Relaxed structures from a DFT study of an ordered monolayer of the carboxylic acid C12H25NO2 (R-COOH → RCOO* + H*, R = 11-aminoundecyl, H* on a surface anion) on bare rutile TiO2(110)

They can include metastable forms, forms that only their symmetry keeps from distorting, and reference structures, such as a clean host or a free molecule. Many lattices were held, and may come from another functional. Learned potentials proposed many of the starting structures, and made any amorphous part.

A slab (24 C, 54 H, 2 N, 30 O and 12 Ti atoms), relaxed in rev-vdW-DF2 with the first 18 atoms held:
122
Lattice="4.7614 3.4867 0 -3.8299 5.23 0 0 0 48" pbc="T T F"
H -3.136 5.734 1
H -0.756 7.477 1
H -0.01 4.998 1.433
H 2.371 6.741 1.433
O -1.346 6.812 1.391
O 1.035 8.555 1.391
O -1.915 2.615 2.001
O 0.466 4.358 2.001
Ti 0 0 3.27
Ti 2.381 1.743 3.27
O 0.441 1.895 3.27
Ti -0.725 3.487 3.27
O 2.821 3.639 3.27
O -1.89 5.078 3.27
Ti 1.656 5.23 3.27
O 0.491 6.821 3.27
O -1.915 2.615 4.538
O 0.466 4.358 4.538
O -3.798 5.222 5.309
O -1.43 6.957 5.308
O 2.423 4.196 6.531
Ti -0.234 7.837 6.534
O 0.044 2.454 6.551
Ti -1.898 2.603 6.639
Ti 0.485 4.345 6.555
O -1.451 4.501 6.571
Ti -2.615 6.093 6.562
O 0.923 6.24 6.552
O -3.821 5.218 7.865
O -1.419 6.978 7.864
O 0.516 4.345 8.538
O 2.849 6.071 8.551
O 0.46 1.891 9.782
O -1.853 5.052 9.76
Ti -3.786 5.22 9.806
Ti 1.653 5.188 9.836
Ti -1.416 6.962 9.802
Ti -0.661 3.496 9.898
O 2.861 3.617 9.934
O 0.515 6.821 9.917
O -1.883 2.607 11.139
O 0.48 4.356 11.079
O -3.507 5.421 11.849
O -1.686 6.764 11.825
H 2.791 5.837 12.116
C 1.211 0.9 12.434
H 0.466 4.587 12.559
O 0.411 4.545 13.595
O 2.543 5.345 13.635
C 1.136 1.077 13.93
H 0.493 1.969 14.072
C 1.55 4.845 14.19
H -1.683 6.572 14.284
H 0.52 8.33 14.266
H -2.605 4.265 14.641
C -3.278 5.138 14.72
H 2.188 3.546 15.693
C 1.591 4.477 15.652
H -0.337 3.502 15.812
C 0.346 0.296 16.186
H -0.312 1.184 16.229
H 2.198 5.239 16.168
H -0.335 5.185 16.347
C 0.258 4.253 16.361
H -2.518 5.846 16.627
H -0.227 7.502 16.559
H 1.389 7.057 17.106
C 0.681 7.903 17.051
H 1.077 2.864 17.795
C 0.488 3.801 17.801
H -1.409 2.808 18.108
H 1.117 4.55 18.324
H 3.459 3.989 18.406
C 4.154 3.129 18.465
C -0.79 3.581 18.605
H -1.393 4.508 18.602
H -1.209 6.873 18.809
H -3.527 5.254 18.97
C -0.307 7.262 19.321
H 0.392 6.407 19.396
H 0.087 2.229 20.043
C -0.513 3.159 20.046
H 2.368 5.643 20.403
H 0.119 3.928 20.533
H 2.443 3.354 20.649
C 3.142 2.499 20.725
C -1.774 2.944 20.877
H -2.386 3.865 20.859
H -2.222 6.241 21.079
H 0.214 8.119 21.238
C -1.319 6.635 21.586
H -0.618 5.783 21.669
H -0.876 1.634 22.344
C -1.491 2.554 22.327
H 1.398 5.024 22.646
H -0.879 3.343 22.806
H 1.424 2.734 22.9
C 2.137 1.892 22.984
C 1.999 5.814 23.14
H 1.378 6.73 23.105
H -3.204 5.628 23.421
H 3.04 2.31 23.472
C -2.285 6.039 23.885
H -1.577 5.195 23.972
H 2.903 4.538 24.637
C 2.234 5.42 24.599
H 0.427 4.251 24.767
H -2.001 2.745 25.136
H 0.42 2.105 25.204
H 0.232 5.947 25.228
C 1.215 1.339 25.274
C 0.921 5.083 25.304
H 2.104 1.855 25.685
H 1.091 8.358 25.78
N -2.963 5.481 26.205
C 1.059 4.689 26.77
H 1.904 3.982 26.878
H -1.012 4.538 26.944
H 0.428 0.652 27.04
N -0.167 4.02 27.23
H 1.331 5.59 27.36
H -0.186 3.951 28.25

A slab (24 C, 54 H, 2 N, 30 O and 12 Ti atoms), relaxed in rev-vdW-DF2 with the first 18 atoms held:
122
Lattice="-6.2106 3.4867 0 -4.7614 -3.4867 0 0 0 48" pbc="T T F"
H -10.278 0.504 1
H -7.898 2.247 1
H -7.152 -0.232 1.433
H -4.771 1.511 1.433
O -8.488 1.582 1.391
O -6.107 3.325 1.391
O -6.676 -0.872 2.001
O -4.296 0.872 2.001
Ti -2.381 -1.743 3.27
O -4.321 -1.591 3.27
O -9.032 -0.152 3.27
Ti -5.486 0 3.27
Ti 0 0 3.27
O -1.94 0.152 3.27
O -6.651 1.591 3.27
Ti -3.105 1.743 3.27
O -6.676 -0.872 4.538
O -4.296 0.872 4.538
O -8.565 1.73 5.311
O -6.191 3.471 5.312
O -4.719 -1.032 6.538
O -2.336 0.708 6.534
Ti -9.757 0.866 6.545
Ti -4.269 0.861 6.55
Ti -6.658 -0.88 6.619
O -8.599 -0.733 6.553
O -6.214 1.015 6.564
Ti -7.37 2.609 6.571
O -10.955 -0.004 7.881
O -8.587 1.734 7.873
O -6.657 -0.894 8.537
O -4.24 0.856 8.516
Ti -5.417 0.048 9.796
O -1.925 0.14 9.819
O -6.628 1.558 9.77
Ti -8.575 1.698 9.815
Ti -6.211 3.477 9.842
O -4.296 -1.63 9.929
O -9.022 -0.163 9.916
Ti -3.069 1.711 9.885
O -4.281 0.863 11.032
O -6.633 -0.875 11.118
O -8.32 1.87 11.857
O -6.487 3.192 11.897
H -6.259 -0.839 12.057
H -4.159 1.065 12.468
C -7.408 2.514 12.48
O -5.563 -0.577 13.477
O -4.052 1.126 13.5
C -7.428 2.509 14.004
C -4.811 0.211 14.072
H -3.045 -2.107 14.322
H -1.644 0.006 14.288
H -7.802 0.393 14.321
H -6.375 2.542 14.336
C -8.207 1.359 14.671
C -4.711 0.218 15.569
H -6.417 -1.057 15.804
H -3.646 0.297 15.849
H -4.882 -1.904 15.855
H -5.169 1.161 15.92
C -5.388 -0.984 16.193
C -8.161 1.41 16.213
H -9.857 0.09 16.544
H -7.109 1.478 16.55
H -2.427 -1.147 16.575
H -8.294 -0.717 16.599
C -8.818 0.204 16.91
C -5.403 -0.918 17.709
H -2.316 1.229 17.916
H -5.508 -3.053 17.998
H -5.939 -0.008 18.036
H -4.371 -0.808 18.094
C -6.053 -2.147 18.322
C -8.837 0.278 18.448
H -5.737 2.396 18.737
H -3.167 -2.301 18.769
H -7.804 0.403 18.824
H -4.155 1.629 18.821
C -4.708 2.536 19.123
C -6.109 -2.094 19.84
H -1.437 -0.746 20.125
H -3.012 0.037 20.064
H -5.084 -1.965 20.239
H -6.664 -1.192 20.157
C -1.984 0.155 20.458
C -4.758 2.605 20.657
H -6.432 1.253 20.937
H -10.07 0.024 20.969
H -4.859 0.464 20.991
H -8.493 -0.754 21.052
C -5.398 1.374 21.313
C -2.02 0.206 21.98
H -3.729 -1.084 22.245
H -8.396 1.556 22.249
H -2.546 1.122 22.304
H -0.988 0.308 22.366
C -2.686 -1.012 22.608
C -5.425 1.43 22.845
H -5.625 -0.714 23.155
H -7.155 0.163 23.167
H -4.387 1.512 23.223
H -5.933 2.354 23.172
C -6.1 0.221 23.499
C -2.678 -0.984 24.135
H -4.496 -2.126 24.399
H -9.241 0.376 24.388
H -1.633 -0.981 24.496
H -3.106 -0.026 24.483
C -3.446 -2.151 24.748
C -6.061 0.273 25.024
H -7.708 -0.933 25.329
H -5.011 0.27 25.364
H -6.485 1.234 25.375
N -6.723 -0.908 25.615
C -3.463 -2.156 26.272
H -5.319 -2.986 26.44
H -3.745 -1.141 26.632
H -6.738 -0.819 26.636
N -10.577 0.271 26.748
H -8.66 1.129 26.662
H -10.592 0.236 27.77

A slab (24 C, 54 H, 2 N, 30 O and 12 Ti atoms), relaxed in rev-vdW-DF2 with the first 18 atoms held:
122
Lattice="4.7614 3.4867 0 -3.8299 5.23 0 0 0 48" pbc="T T F"
H -3.136 5.734 1
H -0.756 7.477 1
H -0.01 4.998 1.433
H 2.371 6.741 1.433
O -1.346 6.812 1.391
O 1.035 8.555 1.391
O -1.915 2.615 2.001
O 0.466 4.358 2.001
Ti 0 0 3.27
Ti 2.381 1.743 3.27
O 0.441 1.895 3.27
Ti -0.725 3.487 3.27
O 2.821 3.639 3.27
O -1.89 5.078 3.27
Ti 1.656 5.23 3.27
O 0.491 6.821 3.27
O -1.915 2.615 4.538
O 0.466 4.358 4.538
O -3.81 5.216 5.315
O -1.43 6.963 5.306
O 0.04 2.451 6.548
O 2.431 4.202 6.549
Ti -2.63 6.086 6.497
Ti -1.905 2.609 6.579
O -1.456 4.507 6.566
O 0.921 6.248 6.566
Ti -0.299 7.792 6.576
Ti 0.484 4.342 6.655
O -3.81 5.227 7.856
O -1.433 6.976 7.876
O -1.899 2.617 8.541
O 0.504 4.331 8.562
Ti -3.797 5.205 9.664
O 0.432 1.866 9.903
Ti -0.719 3.438 9.888
O 2.874 3.652 9.911
O -1.892 5.077 9.9
Ti 1.721 5.235 9.915
O 0.518 6.834 9.871
Ti -1.434 6.977 9.935
O -1.904 2.632 11.087
O 0.446 4.409 11.162
O 2.371 1.796 11.819
H -2.675 3.733 11.991
H 0.04 4.873 12.006
O 1.47 7.904 12.402
C -1.372 6.51 13.016
O -0.632 5.523 13.238
H 2.388 5.797 13.498
C 1.319 7.644 13.736
H 0.555 1.713 13.762
H 1.711 3.042 13.899
C 1.597 1.954 14.05
C 2.206 6.544 14.29
O 0.534 8.323 14.378
H -1.571 3.529 14.48
H 0.661 5.481 15.351
C 1.863 1.561 15.5
H -1.856 5.696 15.578
C 1.681 5.851 15.551
H 2.31 4.956 15.716
H -1.007 7.23 15.813
H -0.173 1.46 16.22
H 0.532 3.088 16.289
C 0.755 2.015 16.451
H 1.098 7.621 16.66
C 1.678 6.696 16.826
H -2.049 3.524 17.066
H 0.072 5.574 17.735
C 1.144 1.794 17.913
C 1.085 5.93 18.008
H -2.35 5.976 18.044
H 2.023 2.427 18.154
H 1.686 5.017 18.198
H -0.838 1.423 18.687
H -0.336 3.12 18.779
C 0.026 2.081 18.91
H 0.381 7.657 19.105
C 0.995 6.753 19.292
H 2.004 7.12 19.567
H -0.6 5.595 20.18
C 0.46 1.874 20.36
H 0.864 0.849 20.477
C 0.403 5.969 20.462
H 1.301 2.56 20.587
H 1.023 5.069 20.647
H 3.276 4.874 21.172
H -1.075 3.108 21.26
C -0.654 2.09 21.38
H -0.353 7.658 21.59
C 0.293 6.774 21.758
H 1.292 7.171 22.029
H -1.253 5.549 22.638
C -0.179 1.906 22.819
H 0.262 0.896 22.933
C -0.26 5.951 22.919
H 0.644 2.621 23.019
H 0.391 5.068 23.078
H -1.752 3.084 23.724
H 2.697 4.826 23.721
C -1.27 2.098 23.87
H 2.796 2.377 24.082
C -0.386 6.721 24.234
H 0.607 7.114 24.529
H -1.957 5.485 25.067
C -0.72 2.007 25.29
H -0.211 1.036 25.435
H 0.056 2.784 25.43
C -0.957 5.858 25.359
H -0.318 4.963 25.49
H 2.388 6.571 26.183
H 2.288 4.801 26.341
C 2.989 5.663 26.378
H 2.172 2.277 26.568
C -1.072 6.578 26.698
H -0.057 6.887 27.027
N -1.114 2.334 27.688
H -1.326 4.801 27.733
N -1.772 5.728 27.679
H -0.395 1.608 27.8
H 2.974 5.697 28.447
H -1.703 6.139 28.613

A slab (24 C, 56 H, 2 N, 43 O and 18 Ti atoms), relaxed in rev-vdW-DF2 with the first 27 atoms held:
143
Lattice="-8.5913 1.7433 0 1.4492 -6.9734 0 0 0 48" pbc="T T F"
H -6.449 -4.726 1
H -4.068 -2.983 1
H -1.687 -1.239 1
H -3.322 -5.462 1.433
H -0.941 -3.719 1.433
O -4.658 -3.648 1.391
O -2.277 -1.905 1.391
H -7.152 -0.232 1.433
O -8.488 1.582 1.391
O -0.466 -4.358 2.001
O -6.676 -0.872 2.001
O -4.296 0.872 2.001
O -5.202 -5.382 3.27
Ti -1.656 -5.23 3.27
O -2.821 -3.639 3.27
Ti -4.761 -3.487 3.27
Ti 0.725 -3.487 3.27
O -6.701 -3.335 3.27
O -0.441 -1.895 3.27
Ti -2.381 -1.743 3.27
O -4.321 -1.591 3.27
Ti -5.486 0 3.27
Ti 0 0 3.27
O -1.94 0.152 3.27
O -0.466 -4.358 4.538
O -6.676 -0.872 4.538
O -4.296 0.872 4.538
O -7.126 -5.231 5.313
O -4.741 -3.489 5.314
O -2.373 -1.749 5.314
Ti -5.924 -4.335 6.515
O -0.014 -2.461 6.538
Ti -1.185 -0.891 6.513
O -6.228 1.018 6.548
O -0.891 -6.26 6.559
Ti -0.455 -4.368 6.639
O -2.397 -4.21 6.555
O -7.1 -2.775 6.555
Ti -3.546 -2.624 6.596
O -4.728 -1.035 6.56
Ti -6.666 -0.861 6.58
Ti -4.284 0.861 6.617
O -4.747 -3.508 7.873
O -2.355 -1.747 7.87
O -8.572 1.725 7.886
O -2.849 -6.094 8.534
O -0.451 -4.332 8.54
O -6.7 -0.856 8.534
Ti 1.444 -6.955 9.736
O -2.794 -3.639 9.816
Ti -4.758 -3.49 9.821
Ti -7.825 -1.689 9.814
Ti -2.386 -1.733 9.822
O -4.329 -1.587 9.781
Ti -1.734 -5.256 9.891
O -6.689 -3.329 9.887
O -1.938 0.147 9.873
O -5.218 -5.358 9.952
O -0.459 -1.89 9.971
Ti -5.468 0 9.979
O -2.834 -6.101 11.085
O -6.696 -0.861 11.099
O -0.417 -4.413 11.167
H 0.089 -5.068 11.7
O -4.517 -3.235 11.849
O 1.272 -6.772 11.943
O -2.693 -1.886 11.862
H -7.432 -0.166 12.185
C -3.681 -2.465 12.436
C 0.044 -0.438 12.995
O -7.85 0.201 13.076
H -5.226 -0.503 13.296
H -0.317 -5.307 13.71
H -3.578 -0.006 13.654
C -3.929 -2.136 13.885
C -4.391 -0.67 13.997
H -7.248 -3.097 14.109
H -4.7 -2.817 14.275
C -0.504 0.011 14.326
C 0.511 -5.503 14.415
H -3.001 -2.293 14.462
H -1.36 -0.658 14.54
H -4.551 -5.568 14.748
H -8.339 1.516 15.094
H -1.127 -3.433 15.25
H -2.924 -5.151 15.293
C -4.838 -0.293 15.406
C -3.795 -5.796 15.523
H -5.694 -0.931 15.699
C 0.05 -5.153 15.831
H 0.511 -3.037 15.768
C -0.354 -3.689 16.001
H -0.804 -5.803 16.106
H -4.033 -0.513 16.136
H -5.489 -3.709 16.298
H 0.853 -5.396 16.554
C -4.346 -5.445 16.906
H -3.865 -3.333 16.874
H -2.021 -1.631 16.851
C -4.743 -3.978 17.072
H -6.673 0.886 17.12
C -0.877 -3.382 17.405
H -0.382 -1.273 17.409
H -1.753 -4.025 17.617
C -1.262 -1.917 17.607
H -3.594 -5.708 17.677
H -6.432 -1.907 17.841
H -0.111 -3.666 18.152
H -4.814 -1.549 18.442
H -2.994 0.102 18.418
C -5.31 -3.656 18.455
C -5.7 -2.188 18.624
H -6.19 -4.299 18.657
H 0.098 -6.468 18.945
C -1.808 -1.608 19.002
H -4.567 -3.924 19.231
H -2.68 -2.261 19.203
C -2.218 -0.146 19.17
H -7.391 -0.101 19.376
H -1.043 -1.858 19.762
H -2.67 -5.245 19.925
C -6.281 -1.862 20.001
H -5.763 0.238 19.96
C -6.655 -0.387 20.15
H -7.173 -2.496 20.182
H -1.069 -4.64 20.372
C -2.744 0.185 20.566
C -1.852 -5.368 20.66
H -5.548 -2.149 20.781
H -3.544 -0.533 20.836
H -1.924 0.047 21.297
H -5.318 -4.988 21.456
H -2.67 -3.03 21.54
C -7.222 -0.034 21.521
N -7.592 1.386 21.583
H 0.458 -2.379 21.705
C -2.389 -5.014 22.042
N -3.204 -3.787 21.977
H -6.486 -0.341 22.299
H -3.041 -5.831 22.403
H -7.978 1.618 22.502
H -1.541 -4.944 22.755
H -3.454 -3.464 22.916

A slab (24 C, 56 H, 2 N, 43 O and 18 Ti atoms), relaxed in rev-vdW-DF2 with the first 27 atoms held:
143
Lattice="-8.5913 1.7433 0 1.4492 -6.9734 0 0 0 48" pbc="T T F"
H -6.449 -4.726 1
H -4.068 -2.983 1
H -1.687 -1.239 1
H -3.322 -5.462 1.433
H -0.941 -3.719 1.433
O -4.658 -3.648 1.391
O -2.277 -1.905 1.391
H -7.152 -0.232 1.433
O -8.488 1.582 1.391
O -0.466 -4.358 2.001
O -6.676 -0.872 2.001
O -4.296 0.872 2.001
O -5.202 -5.382 3.27
Ti -1.656 -5.23 3.27
O -2.821 -3.639 3.27
Ti -4.761 -3.487 3.27
Ti 0.725 -3.487 3.27
O -6.701 -3.335 3.27
O -0.441 -1.895 3.27
Ti -2.381 -1.743 3.27
O -4.321 -1.591 3.27
Ti -5.486 0 3.27
Ti 0 0 3.27
O -1.94 0.152 3.27
O -0.466 -4.358 4.538
O -6.676 -0.872 4.538
O -4.296 0.872 4.538
O -7.117 -5.234 5.307
O -4.744 -3.496 5.316
O -2.361 -1.758 5.304
O -0.895 -6.266 6.541
O -7.102 -2.774 6.55
O -4.72 -1.03 6.543
Ti -1.17 -0.869 6.522
Ti -5.926 -4.359 6.571
Ti -0.447 -4.359 6.587
O -2.392 -4.216 6.553
Ti -3.549 -2.637 6.554
O -0.007 -2.471 6.557
Ti -6.659 -0.878 6.617
Ti -4.286 0.852 6.576
O -6.222 1.014 6.555
O -4.744 -3.49 7.893
O -2.368 -1.751 7.855
O -8.572 1.732 7.858
O -0.448 -4.376 8.526
O -4.308 0.87 8.534
O -6.633 -0.887 8.552
Ti -1.624 -5.302 9.708
O -0.413 -1.928 9.752
Ti -2.336 -1.781 9.77
O -1.931 0.152 9.786
Ti -8.55 1.728 9.792
O -5.191 -5.374 9.914
O -2.81 -3.634 9.9
Ti -4.742 -3.469 9.865
O -6.717 -3.36 9.882
Ti -7.785 -1.709 9.897
O -4.276 -1.579 9.901
Ti -5.491 -0.036 9.992
O -2.803 -6.075 11.112
O -0.499 -4.351 11.141
O -6.689 -0.864 11.1
H -0.996 -3.817 11.794
O -2.039 -1.603 11.847
O -0.242 -0.223 11.806
H -3.073 -5.424 11.947
O -4.812 -3.41 11.862
C -1.179 -0.841 12.419
O -3.32 -4.637 13.029
C -4.242 -3.766 12.951
H -1.181 -5.881 13.566
H -6.078 -1.588 13.558
H 0.53 -5.443 13.655
H -4.405 -1.064 13.756
C -1.299 -0.584 13.899
C -0.245 -6.084 14.114
C -4.731 -3.157 14.24
C -5.192 -1.698 14.207
H -2.048 -1.266 14.332
H -0.322 -0.786 14.373
H -5.569 -3.802 14.574
H -3.933 -3.296 14.987
H -1.711 -4.026 15.15
H -6.822 0.417 15.208
H -0.001 -3.605 15.329
H -5.123 0.878 15.345
C -0.436 -5.711 15.582
C -5.489 -1.238 15.637
C -0.808 -4.236 15.754
C -5.898 0.225 15.79
H -1.23 -6.344 16.027
H -6.279 -1.885 16.07
H 0.487 -5.933 16.153
H -4.59 -1.417 16.262
H -2.366 -2.168 16.803
H -5.958 -4.674 16.899
H -0.661 -1.724 16.958
H -4.249 -4.262 17.08
C -1.053 -3.84 17.21
C -6.122 0.598 17.258
C -1.448 -2.374 17.39
C -5.048 -4.913 17.484
H -1.845 -4.487 17.636
H -6.911 -0.053 17.685
H -0.142 -4.048 17.806
H -5.202 0.367 17.832
H -3.013 -0.325 18.44
H -6.608 -2.894 18.543
H -1.313 0.133 18.59
H -4.911 -2.436 18.724
C -1.686 -1.983 18.849
C -5.291 -4.556 18.951
C -2.093 -0.521 19.027
C -5.697 -3.096 19.142
H -2.463 -2.639 19.288
H -6.078 -5.216 19.366
H -0.763 -2.172 19.433
H -4.373 -4.759 19.537
H -2.234 -5.458 20.04
H -7.386 -1.151 20.119
H -0.538 -4.978 20.186
H -5.724 -0.575 20.293
C -2.328 -0.123 20.485
C -1.313 -5.637 20.627
C -5.959 -2.707 20.598
C -6.469 -1.272 20.726
H -3.104 -0.783 20.922
H -6.708 -3.401 21.03
H -1.403 -0.305 21.066
H -5.031 -2.84 21.186
H -1.396 -3.181 21.703
H -6.819 1.174 21.742
C -1.565 -5.209 22.068
N -2.072 -3.83 22.119
C -6.779 -0.848 22.156
N -7.431 0.473 22.171
H -2.332 -5.868 22.515
H -7.48 -1.574 22.61
H -0.632 -5.366 22.655
H -5.844 -0.892 22.757
H -2.207 -3.526 23.087
H -7.6 0.783 23.131

A slab (24 C, 56 H, 2 N, 43 O and 18 Ti atoms), relaxed in rev-vdW-DF2 with the first 27 atoms held:
143
Lattice="7.142 5.2301 0 -3.8299 5.23 0 0 0 48" pbc="T T F"
H -3.136 5.734 1
H -0.756 7.477 1
H 1.625 9.221 1
H -0.01 4.998 1.433
H 2.371 6.741 1.433
O -1.346 6.812 1.391
H 4.751 8.485 1.433
O 1.035 8.555 1.391
O 3.415 10.299 1.391
O -1.915 2.615 2.001
O 0.466 4.358 2.001
O 2.846 6.102 2.001
Ti 0 0 3.27
Ti 2.381 1.743 3.27
O 0.441 1.895 3.27
Ti -0.725 3.487 3.27
Ti 4.761 3.487 3.27
O 2.821 3.639 3.27
O -1.89 5.078 3.27
Ti 1.656 5.23 3.27
O 5.202 5.382 3.27
O 0.491 6.821 3.27
Ti 4.037 6.973 3.27
O 2.871 8.565 3.27
O -1.915 2.615 4.538
O 0.466 4.358 4.538
O 2.846 6.102 4.538
O -3.804 5.229 5.305
O -1.433 6.962 5.313
O 0.95 8.707 5.3
O 2.418 4.2 6.539
O 0.917 6.245 6.547
Ti 2.142 9.583 6.507
O 0.041 2.458 6.552
Ti -1.899 2.609 6.615
Ti 0.474 4.349 6.578
O -1.453 4.505 6.554
O 4.803 5.945 6.553
Ti -2.612 6.102 6.576
Ti 2.859 6.097 6.583
Ti -0.255 7.832 6.558
O 3.303 7.989 6.555
O 0.942 8.711 7.844
O -3.803 5.21 7.852
O -1.432 6.976 7.888
O -1.885 2.634 8.546
O 2.833 6.094 8.529
O 0.474 4.357 8.551
Ti 1.632 5.24 9.733
O 5.207 5.403 9.727
Ti 0 0.019 9.778
Ti 4.767 3.518 9.753
O 2.872 8.532 9.799
O 0.444 1.875 9.876
O 2.847 3.641 9.888
O -1.884 5.074 9.897
O 0.53 6.833 9.894
Ti -1.431 6.967 9.884
Ti 4.091 7.037 9.87
Ti -0.758 3.466 10
O 0.519 4.344 11.141
O 5.226 7.816 11.097
O 2.889 6.045 11.151
O 2.375 1.74 11.831
O 4.977 3.8 11.818
H 3.304 5.39 11.752
O 3.05 10.264 11.804
H 1.033 3.958 11.986
C 2.15 9.587 12.404
C 2.431 2.403 12.936
O 1.836 3.502 13.115
H 2.632 7.25 13.398
H -1.126 4.967 13.537
H 0.452 6.917 13.622
H 4.117 8.138 13.756
C 2.307 9.341 13.875
C -0.573 7.004 14.025
C 3.065 8.011 14.072
H 5.138 4.039 14.333
H 6.688 4.945 14.337
C -1.053 5.604 14.436
H 3.278 2.452 14.892
H -2.07 5.672 14.868
H -0.559 2.918 15.008
H 0.918 4.943 15
H 3.27 5.44 14.99
C -0.092 4.981 15.449
H 4.754 6.277 15.486
C 2.982 7.515 15.512
C 3.677 6.172 15.717
H 1.92 7.422 15.804
C -0.481 3.574 15.898
H 3.42 8.269 16.196
H -0.018 5.639 16.338
H 1.523 2.944 16.399
H -1.486 3.592 16.365
H 0.047 0.895 16.539
H 3.837 3.548 16.664
C 0.527 2.98 16.883
C 3.504 5.631 17.134
H 5.295 4.421 17.158
C 0.163 1.587 17.397
C 4.216 4.305 17.378
H 2.425 5.515 17.35
H 0.638 3.666 17.747
H -0.826 1.622 17.894
H -1.648 6.198 17.861
H 3.877 6.381 17.858
H 4.029 9.392 18.075
C 1.199 1.018 18.368
H 0.548 6.915 18.367
C 4.048 3.785 18.804
H 2.01 7.816 18.785
C -2.993 4.87 18.919
H 2.969 3.662 19.021
C 0.942 7.695 19.048
H 1.33 1.726 19.212
H -0.954 4.314 19.397
H 3.169 10.157 19.431
H 4.431 4.541 19.516
H 4.786 7.458 19.484
C -1.948 4.313 19.888
H 1.316 5.126 20.135
H 2.721 6.155 20.433
C 4.874 8.125 20.361
C 0.843 7.212 20.494
H -0.22 2.436 20.85
H -1.859 4.991 20.761
C 1.683 5.965 20.758
H -0.218 7.017 20.751
H 3.884 8.118 20.857
H 1.186 8.027 21.162
C -1.222 2.303 21.302
N 5.706 6.092 21.49
H 2.806 3.842 21.813
H 4.786 5.875 21.899
H 6.408 5.7 22.122
H -1.218 2.887 22.25
C 1.706 5.543 22.222
N 2.832 4.626 22.473
H 0.718 5.119 22.501
H 1.859 6.436 22.856
H 2.776 4.223 23.411

A slab (12 C, 29 H, 1 N, 28 O and 12 Ti atoms), relaxed in rev-vdW-DF2 with the first 18 atoms held:
82
Lattice="4.7614 3.4867 0 -3.8299 5.23 0 0 0 48" pbc="T T F"
H -3.136 5.734 1
H -0.756 7.477 1
H -0.01 4.998 1.433
H 2.371 6.741 1.433
O -1.346 6.812 1.391
O 1.035 8.555 1.391
O -1.915 2.615 2.001
O 0.466 4.358 2.001
Ti 0 0 3.27
Ti 2.381 1.743 3.27
O 0.441 1.895 3.27
Ti -0.725 3.487 3.27
O 2.821 3.639 3.27
O -1.89 5.078 3.27
Ti 1.656 5.23 3.27
O 0.491 6.821 3.27
O -1.915 2.615 4.538
O 0.466 4.358 4.538
O -3.818 5.22 5.313
O -1.425 6.976 5.312
O 0.045 2.461 6.549
Ti 0.478 4.352 6.544
O -1.459 4.509 6.54
Ti -2.618 6.096 6.534
O 2.414 4.196 6.574
O 0.915 6.248 6.569
Ti -0.238 7.84 6.552
Ti -1.898 2.613 6.682
O -3.804 5.24 7.867
O -1.437 6.945 7.875
O 0.434 4.35 8.544
O -1.892 2.652 8.555
O 2.807 3.65 9.741
Ti 2.353 1.774 9.796
Ti 4.748 3.486 9.788
Ti 1.592 5.216 9.834
O 0.524 6.833 9.817
O 0.45 1.892 9.94
Ti -0.681 3.567 9.946
O -1.911 5.081 9.97
O 0.505 4.375 11.073
O 2.875 6.038 11.199
O 2.654 1.947 11.816
O 4.383 3.413 11.85
H 3.341 5.395 11.775
C 3.532 2.64 12.426
H 0.969 3.588 13.56
C -0.227 7.751 13.925
H -1.989 6.527 14.102
H 0.518 6.951 14.115
H 4.043 3.45 14.32
C 2.276 2.182 14.597
C 1.252 3.319 14.596
H -1.429 4.376 14.686
H -0.492 2.076 14.902
H 1.707 4.225 15.046
C 0.015 2.923 15.405
H 2.482 1.892 15.642
C -0.996 4.039 15.648
H -0.47 4.917 16.071
H -3.449 5.234 16.133
H 2.057 6.289 16.131
H 0.347 2.533 16.387
C -2.108 3.606 16.608
C -3.042 4.737 17.031
H 2.966 3.957 17.148
H -1.652 3.152 17.508
H 0.085 6.877 17.452
H -2.459 5.516 17.561
C 0.561 7.763 17.917
C 3.329 3.611 18.136
H 0.695 4.45 18.056
H 1.704 2.215 18.498
H 3.782 4.497 18.62
H 0.952 7.416 18.893
C 2.134 3.124 18.956
C 1.034 4.174 19.069
H 1.459 5.095 19.52
N -0.132 3.645 19.797
H -0.889 4.334 19.808
H 2.471 2.831 19.971
H 0.114 3.468 20.775

A slab (12 C, 29 H, 1 N, 28 O and 12 Ti atoms), relaxed in rev-vdW-DF2 with the first 18 atoms held:
82
Lattice="-6.2106 3.4867 0 -4.7614 -3.4867 0 0 0 48" pbc="T T F"
H -10.278 0.504 1
H -7.898 2.247 1
H -7.152 -0.232 1.433
H -4.771 1.511 1.433
O -8.488 1.582 1.391
O -6.107 3.325 1.391
O -6.676 -0.872 2.001
O -4.296 0.872 2.001
Ti -2.381 -1.743 3.27
O -4.321 -1.591 3.27
O -9.032 -0.152 3.27
Ti -5.486 0 3.27
Ti 0 0 3.27
O -1.94 0.152 3.27
O -6.651 1.591 3.27
Ti -3.105 1.743 3.27
O -6.676 -0.872 4.538
O -4.296 0.872 4.538
O -10.959 -0.004 5.312
O -8.57 1.739 5.314
Ti -9.763 0.878 6.532
Ti -4.278 0.87 6.544
O -4.721 -1.028 6.558
O -8.61 -0.729 6.555
O -2.346 0.71 6.564
O -6.22 1.026 6.558
Ti -7.375 2.61 6.556
Ti -6.666 -0.873 6.682
O -10.949 -0.006 7.872
O -8.583 1.731 7.874
O -4.291 0.871 8.542
O -6.677 -0.85 8.555
Ti -4.776 -3.46 9.79
O -1.942 0.171 9.766
O -6.644 1.578 9.83
Ti -8.585 1.738 9.799
O -4.312 -1.606 9.928
O -9.021 -0.135 9.944
Ti -5.445 0.07 9.882
Ti -3.163 1.703 9.897
O -4.281 0.861 11.075
O -6.633 -0.914 11.198
H -6.141 -1.515 11.795
O -2.107 -1.525 11.848
O -0.334 -0.11 11.827
C -1.196 -0.855 12.429
H -8.405 -0.151 13.607
C -7.288 2.59 13.93
H -6.256 2.255 14.136
H -3.111 -1.496 14.35
H -1.113 0.156 14.272
C -8.092 0.222 14.599
H -7.013 -0.015 14.696
H -4.361 1.088 14.725
C -8.3 1.739 14.685
H -2.031 -1.451 15.748
C -8.87 -0.479 15.714
H -9.927 -0.158 15.67
C -4.046 1.481 15.713
H -2.995 1.155 15.846
H -5.15 -1.091 15.94
H -8.5 -0.111 16.692
H -5.967 1.185 16.663
C -4.916 0.873 16.818
C -4.846 -0.65 16.911
H -3.796 -0.959 17.066
H -1.092 0.286 17.109
H -4.617 1.31 17.792
H -6.762 -0.956 17.881
C -5.704 -1.248 18.028
C -5.597 -2.771 18.098
H -8.027 1.627 18.225
H -4.542 -3.043 18.291
H -5.388 -0.822 18.999
H -2.787 0.333 18.976
C -1.727 0.081 19.165
C -7.796 2.05 19.219
H -6.735 1.794 19.428
H -8.627 0.445 20.217
H -1.471 0.509 20.154
N -8.742 1.461 20.179
H -2.338 -1.677 21.122
